DFT results

Ga for Ge in plane 5 (site 5, with 3 Ge and 1 Si as neighbours) at a contact of amorphous Ti0.50(Si,Ge)0.50 on Si0.5Ge0.5, wide sample 3 was studied in r²SCAN (VASP, relaxed, k points: 3), where its segregation energy from the bulk equals -0.215 eV, its shift of the electron barrier equals 0.330 eV and its volume added by the dopant equals -0.838 Å³.
a Σ3(112) twin boundary in tungsten with hydrogen atoms occupying interstitial positions 1 and 3 was studied in r²SCAN, where its segregation energy per defect equals -0.477 eV, its boundary energy equals -0.402 J/m², its excess volume equals 0.352 Å and its specific resistance equals 1.087 fΩ m².
Within PET-MAD (a learned potential), atomic oxygen on the Li monolayer supported on Ir/Ag(111) at a strain of +2% is found to have a O adsorption energy at 1/4 ML of -4.60 eV, a O adsorption energy from 1/4 to 1/2 ML of -3.45 eV, a O adsorption energy from 1/2 to 1 ML of -2.11 eV and a upright O vibration at 1/4 ML of 397 cm⁻¹.
Within PET-MAD (a learned potential), the Mo Σ5(310) GB with interstitial O (site 1), interstitial C (site 3) and substitutional C (compressed site) is found to have a segregation energy per defect of -1.75 eV and an excess volume of 1.27 Å.
Within a tunnelling model on HSE06 with spin–orbit coupling, P_Si at the a-Ti$_{0.50}$Si$_{0.50}$/Si contact (plane 3, site 4, 4 Si neighbours, sample 14) is found to have a log10 of the contact resistivity in Ω cm² of -9.22.
Sb-doped a-Ti$_{0.33}$Si$_{0.67}$/Si contact sample 1 (dopant on Si site 1, layer 1, coordination: 2 Ti + 3 Si) was studied in PET-MAD (a learned potential, unrelaxed), where its segregation energy from the bulk equals -0.123 eV.
Within r²SCAN (VASP, relaxed, force limit: 0.015, k points: 4, spin orbit: False), Sb substituting for Si in atomic plane 4 of the interface between amorphous Ti$_{0.50}$(Si,Ge)0.50 and Si$_{0.5}$Ge$_{0.5}$ (site 1, coordinated by 1 Ge and 3 Si, sample 21) is found to have a segregation energy from the bulk of -0.434 eV, a shift of the electron barrier of -0.704 eV and a volume added by the dopant of 9.62 Å³.
Within r²SCAN (VASP, relaxed, spin orbit: False), In-doped a-Ti$_{0.50}$Si$_{0.50}$/Si contact sample 3 (dopant on Si site 1, layer 2, coordination: 1 Ti + 4 Si) is found to have a segregation energy from the bulk of -1.29 eV, a shift of the electron barrier of 0.193 eV and a volume added by the dopant of 10.2 Å³.
O hopping along Si⁰-Si²⁺-O at a Si(001)/SiO2 interface, model B (entry 31: Si-Si 2.34 Å, Si-O-Si 143°) at +4.0% strain with charge -1 was studied in r²SCAN (VASP, relaxed), where its energy change in the hop equals 4.99 eV and its migration barrier equals 5.08 eV.
Ga migration along Ge–O–Si²⁺ (Ge on a Si²⁺ site) at the Si(001)/SiO$_2$ interface under +2.4% strain (model B, across bridge 13, Si–O–Si angle 143°) was studied in PET-MAD (a learned potential), where its energy change in the hop equals 1.10 eV and its migration barrier equals 1.38 eV.
a Σ3(112) Cu grain boundary co-doped with S at interstitial position 1 and with O at both interstitial position 2 and the small-volume Cu site was studied in PET-MAD (a learned potential), where its segregation energy per defect equals -0.556 eV, its boundary energy equals -1.05 J/m² and its excess volume equals 2.08 Å.
the Ru (10$\bar{1}$3) GB with S at both interstitial site 1 and the large-volume substitutional site was studied in r²SCAN (our DFT code, on a learned potential's structure), where its specific resistance equals 0.6534 fΩ m².
P-doped a-Zr$_{0.50}$Si$_{0.50}$/Si contact sample 2 (dopant on Si site 2, layer 2, coordination: 1 Zr + 4 Si) was studied in r²SCAN (VASP, relaxed), where its segregation energy from the bulk equals -0.538 eV, its shift of the electron barrier equals -0.175 eV and its volume added by the dopant equals -3.03 Å³.
Within r²SCAN, Sb_Si at the a-Co$_{0.50}$Si$_{0.50}$/Si contact (plane 3, site 3, 4 Si neighbours, sample 2) is found to have a volume added by the dopant of 8.10 Å³, an energy left once the dopant is taken out of 8e-05 eV and a volume change left once the dopant is taken out, in size of 0.022 Å³.
Within PET-OMATPES (a learned potential), a Σ5 twist (100) grain boundary in Co, second form, with S in hole 1 and S in hole 2 is found to have a segregation energy per defect of -2.12 eV, a boundary energy of -0.58 J/m² and an excess volume of 0.801 Å.
Within HSE06 (CP2K, on a learned potential's structure), S hopping along Si¹⁺-O-Si⁴⁺ at a Si(110)/SiO2 interface, model C (across 10: Si-O-Si 135°) is found to have a formation energy relative to the atom in crystalline Si of 0.789 eV and a migration barrier of 0.875 eV.